Formula & Symmetry & System & Functional & Remark & Result \\
\hline
CaGeO$_{3}$ & #148 & - & r2SCAN meta-GGA & - & magnetization M 0.00 Bohr magnetons per atom \\
LiZrPdIn & #216 & - & HSE06 hybrid DFT & - & calculated bandgap 0.82 eV \\
ScZrTi & P-6m2 & - & r2SCAN+rVV10 & - & mass density 4.86 g/cm3; energy relative to the most stable decomposition products 79 meV atom⁻¹; cohesive energy E$_{c}$ 4.97 eV/atom; total density of states (TDOS) at E$_{F}$ 0.92 per eV per atom \\
SrGdTiVO$_{6}$ & #4 & - & r2SCAN meta-GGA & the magnetic order is undecided & magnetization M 0.50 Bohr magnetons per atom \\
YHSe & #187 & temperature: 300, grain: 20 & Boltzmann equation in PET-MAD, on a structure that the potential relaxed and DFT didn't & - & fractional contribution of the wave-like channel to κ$_{ph}$ at T = 300 K from the BTE using a machine-learning potential (MLP) 0.15 %; Γ$_{4ph}$/Γ$_{total}$ of heat-carrying modes (300 K, BTE, ML potential) 12.5 %; Λ$_{50}$ at 300 K (phonon BTE, MLIP) 38.4 nm; 300 K lattice thermal conductivity (LTC) along a from the Peierls–Boltzmann equation using a machine-learned potential 17.23 W m-1 K-1; κ$_{L}$ along b at 300 K (BTE, MLIP) 17.23 W m-1 K-1; c-axis lattice thermal conductivity at 300 K from the Boltzmann transport equation with a machine-learned potential 21.25 W m-1 K-1 \\
HfReSi & #189 & - & r2SCAN meta-GGA & - & atomic volume 15.6 Å³ per atom \\
SrSn$_{2}$Sb$_{2}$(0001) slab & #166 & - & r2SCAN+rVV10 & - & IP 3.80 eV \\
MgSnF$_{6}$ & #148 & - & r2SCAN meta-GGA & - & magnetization M 0.00 Bohr magnetons per atom \\
Cs$_{2}$CuO$_{2}$ & #71 & - & r2SCAN+U & - & mass density 4.58 g/cm3; energy relative to the most stable decomposition products 56 meV atom⁻¹ \\
Rb$_{3}$Y$_{2}$ScSe$_{6}$ & #12 & - & Meep, on r2SCAN with the gap of HSE06 & - & wire-grid PER at 193 nm 39.8 dB; wire-grid transmittance T at λ = 193 nm 27 % \\
Y2Ge2O7 & Fd-3m & temperature: 300 & Boltzmann equation in PET-MAD, on a structure that the potential relaxed and DFT didn't & - & Tr(κ$_{L}$)/3 at 300 K (BTE, ML interatomic potential) 8.00 W m-1 K-1; largest principal value of the lattice thermal conductivity tensor at 300 K (machine learning interatomic potential, phonon BTE) 8.00 W m-1 K-1; lowest principal lattice thermal conductivity (LTC) at 300 K from a phonon BTE calculation with a machine learning potential (MLP) 8.00 W m-1 K-1; κ$_{L}$,max/κ$_{L}$,min at 300 K (MLIP, BTE) 1.00; isotopically pure mean κ$_{L}$ at 300 K (MLIP, BTE) 8.03 W m-1 K-1; phonon ⟨Γ/ω⟩ at 300 K (MLIP, BTE) 1.88 % \\
KAlSnSb2 & P3m1 & temperature: 300, bands: hse06, carriers: electrons, doping: 19 & phonons at Γ and the response to a field (r2SCAN+rVV10) & - & ε$_{static}$ as supplied to AMSET 11.9; effective POP energy 18 meV \\